Simulation summary

ωB97M(2)//PBE0-D3(BJ) run on gas-phase reaction Ga(OSiMe3)3 → Ga(OSiMe3)2 + OSiMe3 (remark: not checked against measurements) finished: bond dissociation enthalpy at 298 K = 454.5 kJ mol⁻¹
r2SCAN run on alpha-quartz silicon dioxide [P3₂21, trigonal], Auᵢ defect, spin state with total moment 1 μB for defect charge 0 and 0 μB for defect charge -1, metastable form of the defect at charge -1 (remark: one charge is never the lowest (negative U); this method missed its lab check) finished: (−1/0) CTL above the VBM = 3.95 eV, (−1/0) CTL below the CBM = 2.66 eV
B2GP-PLYP-D3(BJ)//ωB97X-D3(BJ) run on the gas-phase ion-pair formation e⁻ + SiFBr3 → SiFBr2⁺ + Br⁻ + e⁻ (remark: not checked against measurements) finished: thermochemical threshold at 0 K = 8.52 eV
B2GP-PLYP-D3(BJ)//ωB97X-D3(BJ) run on gaseous Mo(EtCp)(CO)2⁺, singlet, rearranged, cation of: dicarbonyl(ethylcyclopentadienyl)molybdenum (remark: a ground state's spin is unsure) finished: Eel(S = 1) − Eel(S = 0) = 0.18 eV
rev-vdW-DF2 run on vertical heterostructure of one GaSe monolayer on one polar α-In₂Se₃-type Ga₂Se₃ monolayer, (1×1) on (1×1), polar sheet strained to be commensurate, its out-of-plane polarisation away from the GaSe stacked on its six-fold coordinated side (remark: not checked against measurements) finished: valence band offset (GaSe VBM minus polar-layer VBM) = 0.211 eV, valence-band maximum (VBM) energy of GaSe aligned to the vacuum beneath the polar layer = -4.818 eV, conduction-band offset (CBO) of GaSe with respect to the polar layer = 1.231 eV, vacuum-aligned CBM of GaSe (vacuum reference below the polar layer) = -2.781 eV
PBEsol run on tetragonal (P42/nmc) HfO2 with Ce on 12.5% of the cation sites, clamped to the polar phase's (001) plane at 0% biaxial strain, in its own lowest orientation, one quasi-random Hf28Ce4O64 cell (remark: not checked against measurements; the tetragonal cell is distorted, and is tetragonal only on average) finished: mean high-frequency relative permittivity = 5.51
ωB97X-D3(BJ) run on gaseous FeI(CO)2, name: dicarbonyliodoiron finished: r(Fe-I) = 2.476 Å, r(Fe-C) (center to ligand) = 1.947 Å, ∠C–Fe–C = 113 degrees, θ_C-Fe-I = 123 degrees
B2GP-PLYP-D3(BJ)//ωB97X-D3(BJ) run on gas-phase dissociative ionization e⁻ + Rh(acac)(cod) → Rh(acac)⁺ + cod + 2 e⁻, acac: acetylacetonato, cod: 1,5-cyclooctadiene (remark: not checked against measurements) finished: thermochemical threshold at 0 K = 11.19 eV
r2SCAN run on amorphous In-Zn-O with In:Zn = 2:1, In atom (bonded to 6 O; to 5 O without the defect; 2.10 Å from the defect) at an O vacancy (charge +2; the missing O was bonded to 3 In and 1 Zn; nearest metals Zn at 1.9 Å, In at 2.1 Å, In at 2.4 Å, In at 2.9 Å and In at 3.3 Å) (remark: such values missed their lab check, which had only other elements; a learned potential made the glass; includes a lasting rearrangement of the glass) finished: ¹¹⁵In quadrupolar coupling constant C_Q = -58 MHz, electric-field-gradient (EFG) asymmetry η = 0.51
HSE06 run on beta-gallia [C2/m, monoclinic], interstitial As (Asᵢ) diffusion, path: the lowest for long-range travel along one line, charge +3 (remark: not checked against measurements) finished: activation energy for migration = 0.98 eV
PBEsol on HSE06 geometries run on diamond cubic elemental silicon, (Al_{Si}–Feᵢ) defect complex, charge 0, spin 3/2, about Cs symmetry, nucleus: Si with 4 Si at 2.36 to 2.42 Å and 1 Fe at 2.72 Å, 2.72 Å from the atom with the most spin, mean of 2 alike (remark: the isotropic part lacks core polarization) finished: A_iso(²⁹Si) = -5.45 MHz, axial component b of the ²⁹Si hyperfine tensor (A∥ = a + 2b) = -1.20 MHz
r2SCAN run on InGaZnO₄ (R3m) with [Hf_Zn] = 7.7×10²⁰ cm⁻³ (6.25% of all Zn sites), Ga and Zn on separate crystal planes, periodically arranged neutral dopants, cell fixed to the undoped r2SCAN one, spin-orbit interaction omitted (remark: the same calculation in HSE06 missed its lab check) finished: rigid-band optical mass m*_opt along c of the undoped crystal at matched electron density = 0.606 m_e, rigid-band optical mass m*_opt perpendicular to c of the undoped crystal at matched electron density = 0.458 m_e
r2SCAN run on amorphous InGaZnO4 of low density (5.24 g/cm³), O atom (bonded to 2 In and 2 Ga; to 2 In and 1 Ga without the defect; 2.61 Å from the defect) at an O vacancy holding one H (charge -1; as H on metal; the missing O was bonded to 1 In, 1 Ga and 1 Zn; nearest metals Ga at 1.7 Å, Zn at 1.9 Å, Zn at 2.9 Å, In at 3.2 Å and In at 3.6 Å) (remark: such values missed their lab check; a learned potential made the glass; it may ionize in a larger cell; metals trap two of the electrons, and in HSE06 such forms are almost never as stable as charge +1) finished: ¹⁷O NMR quadrupolar coupling parameter C_Q = 2.18 MHz, electric-field-gradient (EFG) asymmetry η = 0.66
PBEsol ΔSCF on HSE06 geometries run on Al₂O₃ film on the In-terminated InP(001) substrate, O atom (bonded to 4 Al at 1.87 to 1.93 Å; 4.4 Å into the amorphous Al2O3 from the interface) in a stack (remark: atoms' shifts narrowly missed their lab check; one small model of the interface) finished: O 1s binding energy shift relative to the average inside the amorphous Al₂O₃ = 0.36 eV, initial-state O 1s CLS (vs. a-Al₂O₃ interior average) = 0.35 eV, core-hole screening contribution to the O 1s shift with respect to the average line in the interior of the amorphous Al₂O₃ = 0.01 eV
LAK ΔSCF on r²SCAN geometries run on amorphous HfO₂ layer contacted on both sides by Pt(111), O atom (bonded to 2 Hf at 2.06 to 2.07 Å and 1 Pt at 2.21 Å; 2.3 Å into the amorphous HfO2 from the electrode's outer plane) in a stack (remark: atoms' shifts narrowly missed their lab check; one small model of the interface; the stack has a lower, rebuilt form; the oxide's binding energies are probably too high) finished: Fermi-level-referenced O 1s binding energy (calibrated with one measured line) = 529.08 eV
r²SCAN+rVV10 run on polar Pca2₁ phase of Hf₀.₅Zr₀.₅O₂ with 3.12 cat.% Sr and compensating vacancies on 1.56% of O sites, (111) film, biaxial strain ε = -3%, one quasi-random cation arrangement in a Zr₁₆Hf₁₅SrO₆₃ cell finished: mean Z* of Sr = 2.67 e, mean Z* of Hf = 5.22 e, mean Z* of Zr = 5.30 e, mean Z* of O = -2.63 e